Calculated properties

compound  space group  system  observed  method  remark  result
Cd5SSeTe3  No. 160  R3m atomic arrangement with 7% mixed pairs  -  DFT (r2SCAN)  -  density 5.501 g/cm³; mean distance to the nearest neighbour 2.710 Å; lattice constant a 4.485 Å; lattice constant c 109.8 Å
AgCu4S4  No. 164  -  -  DFT (r2SCAN)  -  density 5.377 g/cm³; mean distance to the nearest neighbour 2.273 Å; lattice constant a 3.805 Å; lattice constant c 12.07 Å; mean distance from the Ag site to its 12 nearest neighbours 2.899 Å
Nb6MoRh  Pmmm  -  -  DFT (r2SCAN)  -  density 9.178 g/cm³; mean distance to the nearest neighbour 2.799 Å; lattice constant a 3.260 Å; lattice constant b 6.448 Å; lattice constant c 6.508 Å; mean distance from the Rh site to its 8 nearest neighbours 2.801 Å
PdCrSe4  P2/m  -  -  r2SCAN+rVV10  -  density 6.458 g/cm³; mean distance to the nearest neighbour 2.499 Å; lattice constant a 5.266 Å; lattice constant b 3.689 Å; lattice constant c 6.277 Å; β of the conventional cell 90.05 °
A15 V3Si  Pm-3n  -1% uniaxial strain along [110]  unstrained V3Si (cubic, Pm-3n): density = 5.74 g/cm³  DFT (r2SCAN)  -  density 5.864 g/cm³; mean distance to the nearest neighbour 2.388 Å; shortest distance from Si to its first shell of neighbours 2.609 Å; longest distance from Si to its first shell of neighbours 2.625 Å; mean transverse strain 0.411 %
cubic perovskite TlNiF3  No. 221  -1% isotropic strain within the (110) plane  -  hybrid DFT (HSE06)  -  density 7.701 g/cm³; mean distance to the nearest neighbour 2.215 Å; shortest distance from Ni to its first shell of neighbours 2.038 Å; longest distance from Ni to its first shell of neighbours 2.058 Å; strain normal to the (110) plane 0.869 %
Al5BNP3As2  Pm  -  -  DFT (r2SCAN)  -  density 3.147 g/cm³; mean distance to the nearest neighbour 2.125 Å; lattice constant a 6.447 Å; lattice constant b 3.674 Å; lattice constant c 8.965 Å; β of the conventional cell 90.14 °
UAl3  No. 221  ε_[001] = +1.5%, uniaxial  unstrained UAl3 (Pm-3m): density = 6.7 g/cm³ (293 K)  DFT (PBEsol)  not the ground state  density 7.002 g/cm³; mean distance to the nearest neighbour 2.972 Å; shortest distance from U to its first shell of neighbours 2.972 Å; longest distance from U to its first shell of neighbours 3.000 Å; mean transverse strain -0.358 %
Pb2ZnSTe2  No. 139  -  -  DFT (r2SCAN)  -  density 6.811 g/cm³; mean distance to the nearest neighbour 2.595 Å; lattice constant a 4.601 Å; lattice constant c 17.67 Å; mean distance from the Zn site to its 6 nearest neighbours 3.025 Å
SbGaN2  No. 166  -  -  DFT (r2SCAN)  -  density 7.375 g/cm³; mean distance to the nearest neighbour 2.254 Å; lattice constant a 3.244 Å; lattice constant c 16.27 Å; mean distance from the Sb site to its 6 nearest neighbours 2.448 Å
Mg3CdHf4Pd6  No. 6  -  -  DFT (r2SCAN)  -  density 9.736 g/cm³; mean distance to the nearest neighbour 2.735 Å; lattice constant a 7.775 Å; lattice constant b 4.547 Å; lattice constant c 7.891 Å; β of the conventional cell 109.9 °
SiGe5  No. 11  -  -  DFT (r2SCAN)  -  density 4.864 g/cm³; mean distance to the nearest neighbour 2.419 Å; lattice constant a 6.889 Å; lattice constant b 3.981 Å; lattice constant c 9.742 Å; β of the conventional cell 90.03 °
SrSnO3  P4/mbm  -  SrSnO3 (perovskite, Pnma): density = 6.434 g/cm³ (from unit-cell volume)  DFT (r2SCAN)  -  density 6.329 g/cm³; mean distance to the nearest neighbour 2.166 Å; lattice constant a 5.689 Å; lattice constant c 4.123 Å; mean distance from the Sr site to its 8 nearest neighbours 2.732 Å
Ag5Al2  I4/mmm  at 7.5 GPa  -  DFT (r2SCAN)  -  density 9.042 g/cm³; mean distance to the nearest neighbour 2.683 Å; shortest distance from Al to its first shell of neighbours 2.660 Å; longest distance from Al to its first shell of neighbours 2.671 Å; change in volume -5.807 %
MgY2O4  No. 64  -  -  hybrid DFT (HSE06)  -  density 5.187 g/cm³; mean distance to the nearest neighbour 2.058 Å; lattice constant a 5.344 Å; lattice constant b 11.53 Å; lattice constant c 5.532 Å; mean distance from the Y site to its 4 nearest neighbours 2.259 Å
Ba4AgAu2Bi  No. 160  R3m atomic arrangement with 75% mixed pairs  -  DFT (r2SCAN)  -  density 7.460 g/cm³; mean distance to the nearest neighbour 3.445 Å; lattice constant a 5.719 Å; lattice constant c 59.41 Å
NaP3O8  No. 12  -  -  DFT (r2SCAN)  -  density 3.094 g/cm³; mean distance to the nearest neighbour 1.607 Å; lattice constant a 7.518 Å; lattice constant b 4.862 Å; lattice constant c 7.170 Å; β of the conventional cell 92.57 °
Pt3Tl7  Im-3m  -  -  DFT (r2SCAN)  -  density 13.99 g/cm³; mean distance to the nearest neighbour 2.895 Å; lattice constant a 9.856 Å; mean distance from the Tl site to its first shell of neighbours 2.999 Å
B2 IrAl  No. 221  ε_[001] = +0.75%, uniaxial  unstrained IrAl (Pm-3m): density = 13.709 g/cm³ (X-ray)  DFT (r2SCAN)  -  density 13.53 g/cm³; mean distance to the nearest neighbour 2.595 Å; shortest distance from Ir to its first shell of neighbours 2.595 Å; longest distance from Ir to its first shell of neighbours 2.595 Å; mean transverse strain -0.233 %
Ti2Fe7  No. 69  -  -  DFT (PBEsol)  -  density 7.657 g/cm³; mean distance to the nearest neighbour 2.342 Å; lattice constant a 4.477 Å; lattice constant b 8.153 Å; lattice constant c 11.56 Å; mean distance from the Fe site to its first shell of neighbours 2.532 Å
CdTa2Mo  No. 123  -  -  DFT (r2SCAN)  -  density 13.20 g/cm³; mean distance to the nearest neighbour 2.807 Å; lattice constant a 3.294 Å; lattice constant c 6.613 Å; mean distance from the Ta site to its 9 nearest neighbours 2.869 Å
KRhF6  No. 148  -  -  DFT (r2SCAN)  -  density 3.765 g/cm³; mean distance to the nearest neighbour 1.991 Å
Ti2Ni4SnGa  No. 123  -  -  DFT (r2SCAN)  -  density 8.017 g/cm³; mean distance to the nearest neighbour 2.557 Å; lattice constant a 4.054 Å; lattice constant c 6.539 Å; mean distance from the Sn site to its 14 nearest neighbours 2.833 Å
Ca3Hf2Te7  I4/mmm  -  -  DFT (r2SCAN)  -  density 5.563 g/cm³; mean distance to the nearest neighbour 2.914 Å; lattice constant a 5.566 Å; lattice constant c 26.41 Å; mean distance from the Te site to its 2 nearest neighbours 2.869 Å
Ca4Ir2RhPtN4  No. 69  -  -  DFT (r2SCAN)  -  density 7.464 g/cm³; mean distance to the nearest neighbour 2.103 Å; lattice constant a 7.445 Å; lattice constant b 7.502 Å; lattice constant c 14.32 Å; mean distance from the Rh site to its 2 nearest neighbours 1.851 Å
MgTi2O4  No. 63  -  MgTi2O4 (spinel, Fd-3m): density = 4.05 g/cm³ (pycnometry)  DFT (r2SCAN)  -  density 4.471 g/cm³; mean distance to the nearest neighbour 2.029 Å; lattice constant a 2.875 Å; lattice constant b 9.588 Å; lattice constant c 9.918 Å; mean distance from the Mg site to its 6 nearest neighbours 2.149 Å
TaSn2Se4Te2  No. 156  -  -  r2SCAN+D3(BJ)  -  density 6.787 g/cm³; mean distance to the nearest neighbour 2.772 Å; lattice constant a 3.737 Å; lattice constant c 20.02 Å; mean distance from the Sn site to its 6 nearest neighbours 2.755 Å
LaTiAl2O6  No. 164  -  -  DFT (PBEsol)  -  density 4.859 g/cm³; mean distance to the nearest neighbour 1.924 Å; lattice constant a 3.411 Å; lattice constant c 11.42 Å; mean distance from the Ti site to its 6 nearest neighbours 2.137 Å
Li2InGaSe4  No. 121  -  -  DFT (PBEsol)  -  density 4.584 g/cm³; mean distance to the nearest neighbour 2.503 Å; lattice constant a 5.889 Å; lattice constant c 10.74 Å; mean distance from the Li site to its 3 nearest neighbours 2.552 Å
SrCaAgN  No. 63  -  -  DFT (r2SCAN)  -  density 4.639 g/cm³; mean distance to the nearest neighbour 2.568 Å; lattice constant a 3.720 Å; lattice constant b 19.49 Å; lattice constant c 4.929 Å; mean distance from the Ag site to its 2 nearest neighbours 2.838 Å
ScAsSeTe2  R-3m  -  -  r2SCAN+D3(BJ)  -  density 5.617 g/cm³; mean distance to the nearest neighbour 2.812 Å; lattice constant a 3.965 Å; lattice constant c 59.16 Å; mean distance from the As site to its 6 nearest neighbours 2.813 Å
Nb2Mo5  No. 12  -  -  DFT (r2SCAN)  -  density 9.723 g/cm³; mean distance to the nearest neighbour 2.737 Å; lattice constant a 10.12 Å; lattice constant b 3.186 Å; lattice constant c 7.125 Å; β of the conventional cell 98.14 °